Simulation summary

Task: estimate the rev-vdW-DF2//r²SCAN+rVV10 result for the reaction Ru(EtCp)2 → C14H17Ru* + H* (by C-H scission, on the surface's metal atoms; Ru(EtCp)2 = bis(ethylcyclopentadienyl)ruthenium) on Ru(0001), with a quarter layer of O in hcp hollows (2×2) (1.01 nm² cell) (remark: not checked against measurements).
Answer: adsorbed-product state energy with respect to the isolated reactants (with annealing of the surface) -1.12 eV

Task: estimate the RPBE//rev-vdW-DF2 result for the reaction step from MoO₂I₂* and BH₂* to MoO₂I* and BH₂I* on the Mo(321) facet (remark: this method puts whole depositions too far uphill).
Answer: reaction energy for separately adsorbed reactants and products 1.24 eV

Task: estimate the RPBE//rev-vdW-DF2 result for cyclo[CH(O)CHCHCHCH]_ads → cyclo[CCH(O)CHCHCH]_ads + H_ads at the rhodium (211) surface (remark: not checked against measurements).
Answer: reaction energy for separately adsorbed reactants and products 0.62 eV

Task: estimate the optB88-vdW//r²SCAN+rVV10 result for the reaction [C2H5O]* + MoO2Cl2 → Cl* + [C2H5O]MoO2Cl at a full inhibitor layer of ethanol (bound by EtOH + OH* → C2H5O* + H2O; 3.4 per nm²) on amorphous SiO₂ surface with an OH density of 4.1 nm⁻² (lateral cell area: 1.45 nm²) (remark: not checked against measurements; one patch of a glass that a learned potential made; the slab has a lower form).
Answer: energy of the adsorbed products relative to the separated reactants 0.02 eV and energy of the separated products relative to the separated reactants 0.49 eV

Q: What does r²SCAN+rVV10 give for the etch step (*Si)SiCl3 + HCl(g) → *SiH + SiCl4(g) (HCl breaking the last Si-Si back bond; once the site has reacted with 2 HCl) on Si(100)-(2×1), with one H on each dimer atom (1.18 nm² cell) (remark: not checked against measurements; other bonds change too)?
A: The net reaction energy including product desorption, relative to the separated reactants is -0.98 eV and the E(adsorbed products) − E(separated reactants) is 0.38 eV.

Q: What does r²SCAN+rVV10//rev-vdW-DF2 give for the reaction Ir(cyclo[CH2CHCHCHCHCH])(MeCp)* → Ir(MeCp)* + cyclo[CH2CHCHCHCHCH]* on Ir(111) (remark: this method puts whole depositions too far uphill)?
A: The reaction energy for separately adsorbed reactants and products is -0.84 eV.

Q: What does PBE0-D3(BJ) on r²SCAN+rVV10 geometries give for the reaction Si-O + H2O → Si-OH + H-O of one molecule with one Si-O bond in amorphous SiO2 with one OH group to six Si (modelled as Si36O75H6) (mean over 3 typical bonds) (remark: the same calculation in r2SCAN+rVV10 missed its lab check on reaction energies; the glass is a bond-switching model)?
A: The reaction energy ΔE referenced to the isolated molecule and the bare glass, negative if favorable is 0.20 eV.